Calculated properties

| crystal | case | method | remark | result |
|---|---|---|---|---|
| pristine Cu(111) | reaction HfCp(NMe2)3 → Hf(C5H5)(NMe2)2* + NMe2* (HfCp(NMe2)3 = (cyclopentadienyl)tris(dimethylamido)hafnium) at a full inhibitor layer of (dimethylamino)dimethyl(octyl)silane (bound by SiMe2(nOct)(NMe2) → SiC12H28N* + ½ H2; 1.3 per nm²), in-plane cell area 1.48 nm² | r²SCAN+rVV10 | an unconfirmed saddle | transition-state Bader charge of the reacting Cu atom 0.01 e; transition-state Bader charge of the reacting Hf atom 2.30 e; transition-state Bader charge of the reacting N atom -1.12 e |
| pristine W(110) | reaction C4H9S* → C4H8 + SH* at a full inhibitor layer of butanethiol (bound by BuSH → C4H9S* + ½ H2; 6.1 per nm²), in-plane cell area 1.48 nm² | transition-state theory on r²SCAN+rVV10 | this method missed its lab check on layers' densities and losses; the loss may only thin the layer; with estimated vibrations | log10 of net reaction events per site per second at 150 °C, disregarding competing reactions -12.0; log10 of net reaction events per site per second at 250 °C, disregarding competing reactions -7.3; log10 of net reaction events per site per second at 350 °C, disregarding competing reactions -4.0; log10 of net reaction events per site per second at 450 °C, disregarding competing reactions -1.7 |
| wurtzite-type CoO(0001) surface with a bridging OH coverage of 5.7 nm⁻² (model of the native oxide of Co) | tricarbonyl(trimethylenemethane)ruthenium adsorbed on a full inhibitor layer of (dimethylamino)trimethylsilane (bound by SiMe3(NMe2) + H* → SiC3H9* + C2H7N; 2.8 per nm²), A = 1.40 nm², P = 10 Pa | transition-state theory on HSE06-D3(BJ)//r²SCAN+rVV10 | not checked against measurements; with estimated vibrations | log10 of the equilibrium site occupancy (fraction of sites) by the intact molecule at 250 °C, neglecting reactions -10.5 |
| bare Co(0001) | reaction [C4H9O3P]H* + MoCl5 → [C4H9O3P]MoCl4* + HCl at a full inhibitor layer of butylphosphonic acid (bound by BuPO3H2 → PC4H10O3* + ½ H2; 5.4 per nm²), less one molecule per cell,, 1.47 nm² cell | r²SCAN+rVV10 | - | transition-state Bader charge of the reacting O atom -1.49 e; transition-state Bader charge of the reacting H atom 0.43 e; transition-state Bader charge of the reacting Mo atom 1.72 e; transition-state Bader charge of the reacting Cl atom -0.41 e |
| hydroxylated monoclinic ZrO2(-111), with 4.5 bridging OH per nm², carrying the product of O-H* + Ru(PhEt)(Et-chd) → O-Ru(PhEt)(Et-chd·H)* | H2 adsorbed, 1.33 nm² cell, gas at 10 Pa | transition-state theory on rev-vdW-DF2//r²SCAN+rVV10 | not checked against measurements | log10 of the equilibrium site occupancy (fraction of sites) by the intact molecule at 250 °C, neglecting reactions -7.7 |
| bare TaN(100), cubic phase, distorted | reaction MoO2Br2 → MoOBr2* + O*, in-plane cell area 1.54 nm² | r²SCAN+rVV10 | its electronic state is in doubt; other bonds change too; the ideal slab's distortion is peculiar to this cell; the saddle may be that of another motion | transition-state Bader charge of the reacting Mo atom 1.00 e; transition-state Bader charge of the reacting O atom -0.98 e |
| amorphous HfO2 with 6.7 OH per nm² | (cyclopentadienyl)trimethoxohafnium adsorbed on a full inhibitor layer of acetic acid (bound by AcOH + OH* → C2H3O2* + H2O; 6.7 per nm²), 1.19 nm² cell | optB88-vdW//r²SCAN+rVV10 | not checked against measurements; one patch of a glass that a learned potential made | molecular adsorption energy (negative if bound) -0.99 eV |
| bare Mo(110) | reaction InCp → In* + C5H5* (InCp = (cyclopentadienyl)indium) at a full inhibitor layer of aniline (bound by aniline → C6H6N* + ½ H2; 2.6 per nm²), less one molecule per cell,, 1.54 nm² cell | optB88-vdW//r²SCAN+rVV10 | not checked against measurements | transition-state energy relative to the separated reactants -1.09 eV; activation barrier from the adsorbed state 0.56 eV; transition-state energy difference between the inhibited and uninhibited surfaces (inhibited − uninhibited, each at its best site) 1.14 eV; reaction energy with the products still adsorbed, referenced to the separated reactants -1.52 eV |
| amorphous Ta2O5 with 4.7 OH per nm², carrying the product of O-H* + RuCp2 → O-Ru(C5H5)* + CpH | reaction Ru(C5H5)* + H2 → RuH(C5H5)* + H* (with that H on an atom that held the fragment), 1.27 nm² cell, gas at 10 Pa | transition-state theory on ωB97M-V//r²SCAN+rVV10 | not checked against measurements; one patch of a glass that a learned potential made; the slab has a lower form | log10 of the reverse rate constant in s⁻¹ at 250 °C 6.3 |
| bare Ru(0001) | reaction Hf(MeCp)2Me2 → Hf(MeCp)Me2* + MeCp* (Hf(MeCp)2Me2 = dimethylbis(methylcyclopentadienyl)hafnium) at a full inhibitor layer of aniline (bound by aniline → C6H6N* + ½ H2; 1.9 per nm²), 1.57 nm² cell, gas at 10 Pa | transition-state theory on r²SCAN+rVV10 | not checked against measurements; from a constrained structure, not a true saddle; other bonds change too; the product can fall back, so it assumes a further step that takes 1 s; with estimated vibrations | log10 of net reaction events per site per second at 150 °C, disregarding competing reactions -10.3; log10 of net reaction events per site per second at 250 °C, disregarding competing reactions -11.2; log10 of net reaction events per site per second at 350 °C, disregarding competing reactions -11.8 |
| Mo native oxide, modeled as a-MoO3 with 4.1 OH/nm² | bis(ethylcyclopentadienyl)ruthenium adsorbed on a full inhibitor layer of (dimethylamino)trimethylsilane (bound by SiMe3(NMe2) + H* → SiC3H9* + C2H7N; 2.7 per nm²), less one molecule per cell,, in-plane cell area 1.46 nm² | transition-state theory on r²SCAN+rVV10 | not checked against measurements; one patch of a glass that a learned potential made; with estimated vibrations | Arrhenius parameter E_a of molecular desorption at 250 °C 1.01 eV; log₁₀ of the Arrhenius prefactor for desorption of the intact molecule, in s⁻¹, at 250 °C 18.2; decadic logarithm of the molecular desorption rate constant in s⁻¹ at 150 °C 6.2; decadic logarithm of the molecular desorption rate constant in s⁻¹ at 250 °C 8.5; decadic logarithm of the molecular desorption rate constant in s⁻¹ at 350 °C 10.1 |
| pristine TiN(100) | bis(ethylcyclopentadienyl)ruthenium adsorbed on a full inhibitor layer of 1,2-ethanedithiol (bound by ethanedithiol → C2H5S2* + ½ H2; 3.4 per nm²), less one molecule per cell,, in-plane cell area 1.78 nm² | transition-state theory on r²SCAN+rVV10 | not checked against measurements; the reference layer relaxed to a lower form; with estimated vibrations | Arrhenius parameter E_a of molecular desorption at 250 °C 1.13 eV; log₁₀ of the Arrhenius prefactor for desorption of the intact molecule, in s⁻¹, at 250 °C 18.2; decadic logarithm of the molecular desorption rate constant in s⁻¹ at 150 °C 4.7; decadic logarithm of the molecular desorption rate constant in s⁻¹ at 250 °C 7.3; decadic logarithm of the molecular desorption rate constant in s⁻¹ at 350 °C 9.1 |
| amorphous SiO2 surface bearing 4.1 OH groups per nm² | HfCl4 adsorbed on a full inhibitor layer of (dimethylamino)dimethyl(octyl)silane (bound by SiMe2(nOct)(NMe2) + H* → SiC10H23* + C2H7N; 2.8 per nm²), in-plane cell area 1.45 nm² | r²SCAN+rVV10 | one patch of a glass that a learned potential made; the slab has a lower form | shortest Hf–H distance between the molecule and an inhibitor (Hf in the molecule, H in the inhibitor) 3.43 angstrom; height of the precursor's Hf relative to the undisturbed layer's topmost non-H atom -2.6 angstrom; Q_Bader(adsorbate) 0.01 e |
| hydroxylated wurtzite ZnO(0001), with 5.6 bridging OH per nm² | reaction C3H9OSi* + H* → C3H10OSi at a full inhibitor layer of (dimethylamino)trimethylsilane (bound by SiMe3(NMe2) + H* → SiC3H9* + C2H7N; 2.8 per nm²), 1.44 nm² cell | transition-state theory on r²SCAN+rVV10 | this method missed its lab check on layers' densities and losses; the polar slab has an unscreened field | −k_B d ln k_des/d(1/T) of the gaseous product at 250 °C 1.50 eV; log10(A_des / s⁻¹) for the gaseous product at 250 °C 18.2; base-10 logarithm of the product desorption rate constant in s⁻¹ at 250 °C 3.8 |
| amorphous TiO2 with 4.1 OH per nm² | reaction Ru(cymene)(chd) → Ru(cymene)* + chd (Ru(cymene)(chd) = (1,3-cyclohexadiene)(p-cymene)ruthenium), 1.46 nm² cell, gas at 10 Pa | transition-state theory on rev-vdW-DF2//r²SCAN+rVV10 | not checked against measurements; one patch of a glass that a learned potential made | −k_B d ln k_des/d(1/T) of the gaseous product at 250 °C 0.61 eV; base-10 logarithm of the product desorption rate constant in s⁻¹ at 250 °C 10.8 |
| a-Si3N4 with 4.3 NH2/nm² and 4.3 NH/nm² | reaction [C8H17O3P]H* + Ru(EtCp)2 → [C8H17O3P]Ru(EtCp)* + EtCpH (Ru(EtCp)2 = bis(ethylcyclopentadienyl)ruthenium) at a full inhibitor layer of octylphosphonic acid (bound by OctPO3H2 + NH2* → PC8H18O3* + NH3; 4.3 per nm²), A = 1.16 nm², P = 10 Pa | transition-state theory on rev-vdW-DF2//r²SCAN+rVV10 | not checked against measurements; from a constrained structure, not a true saddle; its edge-sharing tetrahedra may be unusually reactive; one patch of a glass that a learned potential made; the slab has a lower form; with estimated vibrations | Arrhenius E_a of the reaction from the adsorbed state at 250 °C 7.82 eV; log10 of the rate constant from the adsorbed state in s⁻¹ at 250 °C -62.4; log10 of the reaction probability at 250 °C -76.6 |
| a-WO3 with 4.1 OH/nm² (W native oxide model) | reaction MoCl5 → MoCl4* + Cl* at a full inhibitor layer of acetic acid (bound by AcOH + OH* → C2H3O2* + H2O; 3.4 per nm²), in-plane cell area 1.46 nm² | HSE06-D3(BJ)//r²SCAN+rVV10 | not checked against measurements; one patch of a glass that a learned potential made | transition-state energy relative to the separated reactants -0.67 eV; activation barrier from the adsorbed state 0.64 eV; transition-state energy difference between the inhibited and uninhibited surfaces (inhibited − uninhibited, each at its best site) 0.28 eV; reaction energy with the products still adsorbed, referenced to the separated reactants -1.53 eV |
| disordered RuO2 layer on Ru(0001), with 3.8 OH per nm² (a model of ruthenium's native oxide) | reaction C4H9S* → C4H9* + S* at a full inhibitor layer of butanethiol (bound by BuSH + OH* → C4H9S* + H2O; 3.8 per nm²), 1.57 nm² cell | transition-state theory on optB88-vdW//r²SCAN+rVV10 | r2SCAN+rVV10 missed its lab check on layers' densities and losses; its electronic state is in doubt; one patch of a glass that a learned potential made; with estimated vibrations | log10 of the forward reaction rate constant in s⁻¹, T = 250 °C 1.0 |
| pristine NiAl(110) | reaction BuSH → SBu* + H* (by S-H scission; BuSH = butanethiol), A = 0.92 nm², P = 10 Pa | transition-state theory on rev-vdW-DF2//r²SCAN+rVV10 | this method missed its lab check on sticking probabilities; an unconfirmed saddle; assumes that the H is carried off; with estimated vibrations | log10 of net reaction events per site per second at 150 °C, disregarding competing reactions 4.4; log10 of net reaction events per site per second at 250 °C, disregarding competing reactions 4.1; log10 of net reaction events per site per second at 350 °C, disregarding competing reactions 3.6; log10 of net reaction events per site per second at 450 °C, disregarding competing reactions 3.1 |
| pristine Ta(110) | bis(ethylcyclopentadienyl)ruthenium adsorbed, in-plane cell area 1.23 nm² | r²SCAN+rVV10 | the adsorbed molecule has a nearly broken bond | molecular adsorption energy (negative if bound) -4.72 eV |
| bare C54-TiSi2(001) slab | H2O adsorbed on a full inhibitor layer of 3-hexyne (bound by hexyne → C6H9* + H*; 2.6 per nm²), in-plane cell area 1.57 nm² | RPBE//r²SCAN+rVV10 | r2SCAN+rVV10 missed its lab check on layers' densities and losses; the slab has a lower form | molecular adsorption energy (negative if bound) 0.36 eV |
| amorphous Al2O3 surface bearing 7.2 OH groups per nm² | reaction MoCl5 → MoCl4* + Cl* at a full inhibitor layer of FC6H4NH2 (bound by FC6H4NH2 + OH* → C6H5NF* + H2O; 3.6 per nm²), less one molecule per cell,, A = 1.11 nm², P = 10 Pa | transition-state theory on HSE06-D3(BJ)//r²SCAN+rVV10 | not checked against measurements; an unconfirmed saddle; one patch of a glass that a learned potential made; the slab has a lower form; with estimated vibrations | log10 of the rate constant from the adsorbed state in s⁻¹ at 400 °C 7.0 |
| hydroxylated rutile SnO2(110), with 4.7 terminal OH and 4.7 bridging OH per nm² | reaction O-H* + Ru(EtCp)2 → O-Ru(EtCp)* + EtCpH (Ru(EtCp)2 = bis(ethylcyclopentadienyl)ruthenium), 1.29 nm² cell, gas at 10 Pa | transition-state theory on optB88-vdW//r²SCAN+rVV10 | r2SCAN+rVV10 missed its lab check on sticking probabilities; sensitive to the slab's thickness | log10 of the reaction probability at 250 °C -11.7 |
| Si(100)-(2×1), with one H on each dimer atom, carrying the product of RuO4 → RuO3* + O* (with further changes of bonds, opening one of the surface's Si-Si bonds, with one of its O inserted into a bond of the surface) | reaction RuO(μ-O)2* + H2 → RuH(OH)(μ-O)2*, 1.18 nm² cell, gas at 10 Pa | transition-state theory on rev-vdW-DF2//r²SCAN+rVV10 | not checked against measurements; its electronic state is in doubt; other bonds change too; the precursor's own reaction is doubtful; the product can fall back, so it assumes a further step that takes 1 s; the reference surface relaxed to a lower form; the surface rearranged as it relaxed | log10 of net reaction events per site per second at 150 °C, disregarding competing reactions -1.6; log10 of net reaction events per site per second at 250 °C, disregarding competing reactions -2.1; log10 of net reaction events per site per second at 350 °C, disregarding competing reactions -3.4; log10 of net reaction events per site per second at 450 °C, disregarding competing reactions -4.3 |